Simulation summary

Zr$_{3}$Si$_{2}$ [P4/mbm], (221)-oriented surface
functional: r²SCAN
γ$_{surf}$: 2.09 J/m2

Nb$_{7}$SbSi$_{8}$O$_{32}$ [I-42m]
functional: r²SCAN
volume per atom: 10.8 A^3/atom

La$_{23}$HfAl$_{72}$ [P-6m2]
functional: r²SCAN
formation energy per atom: -0.47 eV per atom

YTaC2 [R-3m], (10-14) surface
functional: r2SCAN+rVV10
γ$_{surf}$: 1.58 J/m2

CdZn$_{15}$Si$_{8}$O$_{32}$ [P1]
functional: r2SCANh
formation energy per atom: -2.27 eV per atom

Ti2GaAl [P4/mmm]
functional: r²SCAN
density ρ: 5.09 g/cm3
energy relative to competing phases: 8 meV per atom
cohesive energy of the solid: 4.44 eV per atom
density of states at the Fermi level: 0.69 per eV per atom

RuTe2 [Pa-3]
functional: r2SCAN+rVV10
G: 88 GPa
elastic modulus (E): 213 GPa

MgPd6Sn [P4/mmm], (201) surface
functional: the study of adsorption in HSE06 (starting from r2SCAN's structures)
HSE06-calculated carbon adsorption energy ΔE_C: 2.737 eV
HSE06 adsorption energy of CH$_{3}$: 0.91 eV
atomic carbon adsorption energy minus CH$_{3}$ adsorption energy with the HSE06 hybrid functional: 1.82 eV